Simulation summary

| Compound | Space group | Theory | Result |
|---|---|---|---|
| Ca6AlN5 | P63/mcm | DFT-HSE06 | calculated least direct gap 1.77 eV; calculated band gap with spin-orbit coupling 1.50 eV |
| La2RuGe | P21/m | DFT-r2SCAN | resistivity times mean free path along worst axis 33.2 ×10⁻¹⁶ Ω m² |
| Pd5Au5Al2 | C2/m | DFT-r2SCAN | permittivity at 633 nm (ε1) -8.1; permittivity at 633 nm (ε2) 14 |
| Tl2AgInF6 | Fm-3m | DFT-r2SCAN | electrons per atom (filled shells, In 5s) 0.4; band centre from the valence band top (filled shells, In 5s) -6.71 eV; electrons per atom (filled shells, In 5p) 0.6; band centre from the valence band top (filled shells, In 5p) -5.35 eV; electrons per atom (filled shells, F 2p) 5.6; band centre from the valence band top (filled shells, F 2p) -4.02 eV |
| KBC4O8 | Cmcm | DFT-r2SCAN | electron density of states mass 11 m_e; effective density of conduction states at 300 K 9.1e+20 per cm³; distance to the next conduction band 0.00 eV; hole mass 10 m_e; hole density of states mass 15 m_e; effective density of valence states at 300 K 1.5e+21 per cm³ |
| Ta3V4Sn | P4/mmm | DFT-r2SCAN | resistivity times mean free path along worst axis 36.3 ×10⁻¹⁶ Ω m² |
| Ca2Bi10O17 | Cm | r2SCAN+rVV10 shifted to the HSE06 gap | onset of direct absorption at 1 per μm 3.14 eV; calculated onset above band gap 0.23 eV; onset of direct absorption at 10 per μm 3.44 eV; direct absorption at 589 nm 0.00 per μm; efficiency of an ideal solar cell 0.5 μm thick by direct absorption 3.5 % |
| C16H11OCl | P1 | r2SCAN+rVV10 shifted to the HSE06 gap | calculated onset above band gap 0.00 eV; onset of direct absorption at 10 per μm 3.06 eV; direct absorption at 589 nm 0.00 per μm; efficiency of an ideal solar cell 0.5 μm thick by direct absorption 4.3 % |
| ZrTi2InC | P4/mmm | DFT-r2SCAN | bulk modulus 146 GPa |
| ScRu2GaC | Cmcm | DFT-r2SCAN | states at the Fermi level per eV per atom of its element (Sc 3d) 0.33; states at the Fermi level per eV per atom of its element (Ru 4d) 0.62; states at the Fermi level per eV per atom of its element (Ga 4s) 0.035; states at the Fermi level per eV per atom of its element (Ga 4p) 0.19; states at the Fermi level per eV per atom of its element (C 2p) 0.15 |
| Sr3Zn2Si4 | C2/m | DFT-r2SCAN | plasma frequency 2.38 eV; rms Fermi velocity 4.67 ×10⁵ m/s; resistivity times mean free path 45.2 ×10⁻¹⁶ Ω m²; lowest plasma frequency 1.15 eV; highest plasma frequency 3.25 eV; resistivity times mean free path along best axis 27.5 ×10⁻¹⁶ Ω m² |
| Y2PtCuGa4 | Amm2 | DFT-r2SCAN | bulk modulus 107 GPa |